Computed values

## the gas-phase dissociation WO2(NMe2)2⁻ → WO(NMe2)2⁻ + O
ωB97M-V//ωB97X-D3(BJ) results
remark: not checked against measurements
fragmentation energy at 0 K: 7.34 eV